First-principles data

YLuCu₂Te₄ (P2/m) | PET-OMat-S (machine-learned potential) (remark: without LO-TO splitting) | highest phonon wavenumber at q = 0 (without LO–TO splitting): 171 cm^-1
Ta2O5 (C2/m), +1% biaxial strain in the (100) plane | DFT-r2SCAN | maximum first-shell bond length around tantalum: 2.081 Å | out-of-plane strain ε_⊥ for the (100) orientation: -0.552 %
Rb₂K₃NaF₆ (C2) | DFT-r2SCAN | effective mass of electrons: 0.55 mₑ
SrFeCoSi₂ (I-4m2), +2.25% biaxial strain in the (001) plane | PET-OMat-S (machine-learned potential) | elastic strain energy: 10.95 meV/atom | average in-plane stress (tensile positive): 4.510 GPa
In3BN3P (P3m1), -1% biaxial strain in the (11-20) plane | N12 | calculated band gap E_g: 0.00 eV
Sb₄Te₄Se₃S (P1) | DFT-PBEsol | V/N: 28.9 Å^3/atom
aluminum niobate (AlNbO₄) (F-43m) | HSE06+BSE | ground-state direct-exciton binding energy: 2.882 eV | optical gap (lowest bright exciton): 4.160 eV | n_BSE(589 nm): 1.655
Sr2Fe2OSe2F2 (I4/mmm), at 4 GPa | DFT-HSE06 | V/N: 16.6 Å^3/atom
half-Heusler TiPtGe (F-43m), -0.8% biaxial strain in the (001) plane | PBEsol on HSE06 bands + SOC | 300 K hole mobility μ_p, avg. over crystal directions: 76.95 cm²/Vs | mean mobility of holes parallel to the strained plane at room temperature: 79.27 cm²/Vs | out-of-plane hole mobility at room temperature (normal to the strain plane): 72.31 cm²/Vs
Ta₃Au (Cmmm) | DFT-HSE06 (remark: doubtful: it includes the strain energy of another functional's geometry) | heat of formation: -0.06 eV per atom
RbMoSeO₆ (P312), +1% uniaxial strain along [11-20] | DFT-r2SCAN | V/N: 15.9 Å^3/atom
Sn₂Si₃C₄Ge (R3m), at 6 GPa | OFR2 | near-Fermi-level density of states (DOS, window half-width ≈ 0.2 eV): 0.112 states/eV per atom